First-principles data

PBE0-D3(BJ)//ωB97X-D3(BJ) run on the gas-phase silylation Ru(CH3)Cp(CO)2 + Si2H6 → Ru(SiH3)Cp(CO)2 + SiH3CH3 (remark: not checked against measurements; part of the path wasn't followed, so the barrier may be higher) finished: activation enthalpy at 298 K (from separated reactants, singlet path) = 134.5 kJ/mol
a mean-field microkinetic model on RPBE//rev-vdW-DF2 (worse than guessing on published processes) run on IrCl(CO)₃/SiH₄ thermal ALD process for IrSi on Si-terminated IrSi(011) (b < a < c), doses: 10 Pa for 2 s then 100 Pa for 10 s, with 5 s purges (remark: this model missed its lab check; growth from the precursor alone may be false; the model has no sink for the precursor's carbon, so any that stays limits growth; some by-products' volatility is assumed; no growth of IrSi; that may be false, as this functional puts deposition too far uphill; not yet steady) finished: net Ir growth per cycle (100 °C) = 0.00 atoms/nm², net Si growth per cycle (100 °C) = 0.013 atoms/nm²
r2SCAN+rVV10 run on free-standing 2H-WS₂ monolayer with Y at the S site (remark: a lower bound, as the guest's own compounds aren't counted; not checked against measurements) finished: formation energy when neutral (W-rich, with Y from hcp Y) = 0.65 eV, formation energy when neutral (S-rich, with Y from hcp Y) = 1.92 eV
DFT-PBEsol run on bare Si(100), with buckled dimers (p(2×2)), band of the rock of CH3 bonded to Si (mixed with the antisymmetric Si-C stretch of CH3 bonded to Si; the 2nd highest in wavenumber of 3 such; 2 modes per cell) at the reacting site after the step SiMe3(NMe2) → SiMe3* + NMe2*, 1.2 nm² cell (remark: not checked against measurements; the product may have lower forms) finished: infrared intensity (per cell, field normal to the surface) = 1.7 km/mol
HSE06-D3(BJ)//r2SCAN+rVV10 run on clean (101̄0) facet of GaN, etch step *NH2 + *NH → *N + NH3(g) (NH3 forming from NH2 and a neighbouring NH; once the site has reacted with 3 HCl), supercell cross-section 0.99 nm² (remark: the initial surface may have a lower form) finished: calculated gap of the thin slab with its surface states (before the step) = 2.99 eV, highest occupied level of the slab (before the step, relative to vacuum) = -7.52 eV, lowest unoccupied level of the slab (before the step, relative to vacuum) = -4.53 eV
ωB97M-V//ωB97X-D3(BJ) run on loss of S⁻ from gaseous WO₂S⁻ to give WO₂ (remark: not checked against measurements; spin-contaminated) finished: dissociation energy at 0 K = 5.93 eV
DFT (r2SCAN) run on Pca2₁ HfO₂ with 12.5% Pr on cation sites, compensated by vacancies on 3.12% of O sites, zero external stress, random alloy modelled by one Hf₂₈Pr₄O₆₂ SQS (remark: not checked against measurements; the polar phase is strongly distorted) finished: lattice constant a = 5.257 Å, lattice constant b = 5.105 Å, lattice constant c = 5.162 Å
PBEsol ΔSCF on r2SCAN geometries run on metal-insulator-metal stack of monoclinic (010) HfO₂ with (001) TiN electrodes and an additional oxygen dose of 7.5 × 10¹⁴ atoms/cm², O atom (bonded to 3 Hf at 2.07 to 2.23 Å and 1 La at 2.30 Å; bonded to the added La; 4.8 Å into the monoclinic HfO2(010) from the electrode's outer plane) at La on Hf's site (3.0 Å into the monoclinic HfO2(010) from the electrode's outer plane) in a stack (remark: atoms' shifts narrowly missed their lab check; one small model of the interface; includes a wider rearrangement of the stack) finished: core-level O 1s binding-energy shift (relative to the same atom without the defect) = -0.85 eV, initial-state part of the O 1s shift (relative to the same atom without the defect) = -0.74 eV, final-state (screening) part of the O 1s shift (relative to the same atom without the defect) = -0.11 eV
transition-state theory on HSE06-D3(BJ)//r2SCAN+rVV10 run on β-Si3N4(0001) with 6.0 OH and 6.0 NH per nm², Mo(C6H6)2 adsorbed, 1.50 nm² cell, gas at 10 Pa (remark: not checked against measurements; a structure isn't fully relaxed; the slab has a lower form) finished: log10 of the equilibrium fractional coverage by the intact molecule, ignoring reactions (250 °C) = -6.4
DFT (r2SCAN) run on a-In–Ga–Zn–O with cation ratio In:Ga:Zn = 4:1:1, In atom (bonded to 6 O at 2.06 to 2.53 Å), non-defective cell, melt-quench realization 1 (remark: such values missed their lab check, which had only other elements; a learned potential made the glass) finished: quadrupole coupling C_Q of ¹¹⁵In = -139 MHz, field-gradient asymmetry η = 0.63
LAK on r2SCAN geometries run on a-In–Ga–Zn–O with cation ratio In:Ga:Zn = 5:1:6, O atom (bonded to 4 Zn; 2.61 Å from the defect) at an O vacancy (charge +2; the missing O was bonded to 1 In, 1 Ga and 2 Zn; nearest metals Zn at 2.0 Å, Ga at 2.1 Å, In at 2.3 Å, Zn at 2.8 Å and Zn at 3.0 Å) (remark: such values missed their lab check; a learned potential made the glass) finished: quadrupole coupling C_Q of ¹⁷O = -1.99 MHz
rev-vdW-DF2 run on CH3N(C)CHCN(C)CH3 adsorbed on Co(0001) finished: net Bader charge on the adsorbate = -0.95 e, work function change on adsorption (one adsorbate per 0.85 nm²) = -1.70 eV, highest harmonic wavenumber of the adsorbate = 3084 cm-1
a collision-limit estimate on r2SCAN-D4//PBE0-D3(BJ) run on the gas-phase reaction HfF(OMe)3 → HfF(OMe)2 + OMe (remark: not checked against measurements) finished: log10 of an upper bound on the high-pressure rate constant in s⁻¹ (200 °C) = -31.3, log10 of an upper bound on the high-pressure rate constant in s⁻¹ (300 °C) = -22.3, log10 of an upper bound on the high-pressure rate constant in s⁻¹ (400 °C) = -15.9
ωB97M-V/SMD//B3LYP-D4 run on the aqueous cleavage of the Si-C bond of SiF3-CH(SiH3)2 (a cluster model of SiC or SiCO) by water, 3 further explicit waters, in pure water, associative path (remark: this method missed its lab check) finished: electronic energy of the reactant complex relative to the separated reactants = -23.1 kJ/mol, electronic energy of the first transition state relative to the separated reactants (2 Si-O bonds form) = 12.1 kJ/mol, electronic energy of the intermediate relative to the separated reactants (adduct) = -27.4 kJ/mol, electronic energy of the second transition state relative to the separated reactants (Si-C breaks and H transfer) = 102.0 kJ/mol, electronic energy of the product complex relative to the separated reactants = -107.5 kJ/mol
RPBE//rev-vdW-DF2 run on CH₂CHCHCH(ads) → CH₂CHCHC(ads) + H(ads) on the Ru(101̄1) surface (remark: not checked against measurements) finished: reaction energy (each species adsorbed separately) = -0.61 eV
scalar-relativistic r2SCAN run on single gas-phase pair of neutral N and Rh atoms, screened-to-unscreened ratio of the internuclear potential, for the lowest state found (remark: not checked against measurements) finished: screening function (0.15 Å apart) = 0.342, screening function (0.2 Å apart) = 0.267, screening function (0.25 Å apart) = 0.210, screening function (0.3 Å apart) = 0.164, screening function (0.35 Å apart) = 0.130, screening function (0.4 Å apart) = 0.105
binary-encounter-Bethe (BEB) theory on Hartree-Fock orbitals with an ωB97M-V threshold run on gaseous InH(NMe2), name: (dimethylamido)hydridoindium (remark: not checked against measurements) finished: total electron-impact ionization cross section at 50 eV = 11.8 Å², total electron-impact ionization cross section at 70 eV = 12.5 Å², total electron-impact ionization cross section at 100 eV = 12.2 Å², total electron-impact ionization cross section at 200 eV = 9.80 Å², total electron-impact ionization cross section at 500 eV = 5.89 Å², total electron-impact ionization cross section at 1000 eV = 3.62 Å²
LAK with a full core hole on r2SCAN geometries run on a-In–Ga–Zn–O with cation ratio In:Ga:Zn = 1:1:4, O atom (neighbours Ga at 1.83 Å (which has 4 O), Zn at 1.98 Å (4 O), In at 2.14 Å (5 O)), defect-free, melt-quenched sample 3, broadened by 1 eV, energy scale aligned to the experimental peak of ZnO (remark: such values missed their lab check; a learned potential made the glass) finished: peak energy of the O K-edge absorption (5th of 5 peaks) = 544.8 eV
rev-vdW-DF2 on r2SCAN+rVV10 geometries run on Zn₂SiO₄ glass, reaction Si-O + HF → Si-F + H-O of one molecule with one Si-O bond, single typical site, bond length 1.65 Å, target Si coordination: 4 O, leaving O coordination: 1 Si and 2 Zn, angles to the bond at O: 117°, 134° (remark: the same calculation in r2SCAN+rVV10 missed its lab check on reaction energies; a learned potential made the glass; other bonds change too; the search is unsure in glasses with a metal) finished: reaction energy (from the free gas and the empty glass, negative if favourable) = 0.25 eV
ωB97X-D3(BJ) run on gaseous Me-amd⁺, singlet, rearranged, cation of: the neutral radical of the N,N'-dimethylacetamidinato ligand finished: shortest C-H distance = 1.096 Å, shortest C-N distance = 1.296 Å, shortest C-C distance = 1.459 Å
DFT (r2SCAN) run on amorphous In-Ga-O with In:Ga = 3:1, In atom (bonded to 6 O; 3.62 Å from the defect) at an O vacancy (charge +2; the missing O was bonded to 2 In and 1 Ga; nearest metals In at 2.5 Å, In at 2.6 Å, Ga at 2.9 Å, Ga at 3.1 Å and In at 3.5 Å) (remark: such values missed their lab check, which had only other elements; a learned potential made the glass; the sign means little, as η is near 1) finished: quadrupole coupling C_Q of ¹¹⁵In = -234 MHz, field-gradient asymmetry η = 0.91
PBE0-D3(BJ)//ωB97X-D3(BJ) run on the gas-phase dissociative electron attachment e⁻ + TiCl(NH2)3 → Ti(NH2)3 + Cl⁻ (remark: not checked against measurements) finished: thermochemical threshold energy at 0 K = 0.95 eV
PBE0-D3(BJ)//ωB97X-D3(BJ) run on gas-phase DEA channel HfF₃(NH₂) + e⁻ → HfF₃⁻ + NH₂ (remark: not checked against measurements) finished: thermochemical threshold energy at 0 K = 3.39 eV
PBEsol ΔSCF on r2SCAN+rVV10 geometries run on hydroxylated α-cristobalite SiO₂(101) (single silanols, 4.9 OH/nm²), surface O atom (bonded to Si, and to Ga of the adsorbate; 0.3 Å below the adsorbate-free surface's top heavy atom) beside the adsorbed product of the step Ga-O-H* + Hf(NMe2)4 → Ga-O-Hf(NMe2)3* + HNMe2 (earlier: GaMe3 binds at O-H and loses Me as CH4, then H2O replaces the grafted group's Me with OH, releasing CH4 (twice)), 0.61 nm⁻² coverage (remark: its lab check passed, but had no case like this; the product may have lower forms) finished: core-level O 1s binding energy (from the vacuum level of the adsorbate-free surface, calibrated to one measured line) = 536.91 eV, core-level O 1s binding-energy shift (relative to the substrate's own line) = -1.03 eV
transition-state theory on r2SCAN+rVV10 run on wz-CoO(0001) with 5.7 bridging OH nm⁻², as a model of the native oxide on cobalt, reaction BuSH → SBu* + H* (by S-H scission; BuSH = butanethiol), 1.40 nm² supercell, gas pressure 10 Pa (remark: this method missed its lab check on sticking probabilities; a lower path may exist; an unconfirmed saddle; includes a rearrangement of the surface; the product can fall back, so it assumes a further step that takes 1 s; with estimated vibrations) finished: log10 of the net rate per site in s⁻¹, ignoring competing reactions (150 °C) = 4.4, log10 of the net rate per site in s⁻¹, ignoring competing reactions (250 °C) = 1.6, log10 of the net rate per site in s⁻¹, ignoring competing reactions (350 °C) = -0.9, log10 of the net rate per site in s⁻¹, ignoring competing reactions (450 °C) = -2.7
hybrid DFT (HSE06) run on ordered Hf₀.₅Zr₀.₅O₂ (space group Pc), Al at the Hf position paired with an O monovacancy, polar orthorhombic phase, Hf and Zr in alternate (001) planes, charge +2, spin 1/2, on the O site with 2 Hf and 2 Zr at a mean 2.19 Å, about C1 symmetry, nucleus: Hf with 7 O at 2.04 to 2.50 Å, 2.5 Å from the atom with the most spin (remark: the isotropic part lacks core polarization) finished: isotropic ¹⁷⁷Hf hyperfine coupling a = -8.56 MHz, axial ¹⁷⁷Hf hyperfine coupling b (A∥ = a + 2b) = 0.27 MHz
LDA on r2SCAN+rVV10 geometries run on slab model of the monoclinic HfO₂ (011) surface (P21/c, free-standing, 8 cation layers), HF coverage of 1 per 37 Å² on each side (remark: not checked against measurements; sensitive to the arrangement of H) finished: magnitude of the difference between its faces' vacuum levels = 0.00 eV
LAK on r2SCAN geometries run on a-In–Ga–Zn–O with cation ratio In:Ga:Zn = 3:1:1, O atom (bonded to 3 In and 1 Ga; 3.31 Å from the defect) at interstitial H (charge +1; as a hydroxyl; nearest metals Ga at 2.6 Å, In at 2.6 Å, In at 2.6 Å, In at 3.0 Å and Zn at 3.2 Å) (remark: such values missed their lab check; a learned potential made the glass) finished: quadrupole coupling C_Q of ¹⁷O = 2.24 MHz
r2SCAN+rVV10 run on amorphous Al₂O₃ film surface with an areal OH density of 7.2/nm², tetrakis(dimethylamido)hafnium adsorbed on a full inhibitor layer of bis(dimethylamino)dimethylsilane (bound by SiMe2(NMe2)2 + H* → SiC4H12N* + C2H7N; 1.8 per nm²), less one molecule per cell,, simulation cell cross-section 1.11 nm² (remark: not checked against measurements; crowded by its periodic images; one patch of a glass that a learned potential made; the slab has a lower form) finished: molecular adsorption energy (negative if bound) = -1.51 eV
DFT (LDA) run on polar Pca2₁ phase of Hf₀.₅Zr₀.₅O₂ with 12.5 cat.% Y and 6.25 cat.% W, fully relaxed, one Hf₁₃Zr₁₃Y₄W₂O₆₄ special quasirandom structure (SQS), single-domain, x_1 along the long axis and x_3 along P, with P referenced to fluorite (remark: not checked against measurements) finished: piezoelectric constant d33 = -3.7 pm/V, piezoelectric constant d31 = -2.2 pm/V, piezoelectric constant d32 = -2.3 pm/V, piezoelectric constant d15 = -2.3 pm/V, piezoelectric constant d24 = 9.0 pm/V, piezoelectric constant d33,f of a clamped film (along c) = -5.17 pm/V
LAK on r2SCAN geometries run on In₂O₃ in the amorphous phase, O atom (bonded to 3 In; 2.97 Å from the defect) at an O vacancy (charge +2; the missing O was bonded to 4 In; nearest metals In at 2.0 Å, In at 2.4 Å, In at 2.5 Å, In at 2.7 Å and In at 3.2 Å) (remark: such values missed their lab check; a learned potential made the glass; includes a lasting rearrangement of the glass) finished: quadrupole coupling C_Q of ¹⁷O = 4.66 MHz
DFT-PBEsol run on wz-Al₀.₇₅Sc₀.₂₅N with a cation-site Ga concentration of 16.7%, (0001) film, -1% biaxial strain, one Al₂₈Sc₁₂Ga₈N₄₈ SQS (remark: not checked against measurements) finished: static permittivity perpendicular to c (at fixed strain) = 9.76, static permittivity along c (at fixed strain) = 12.17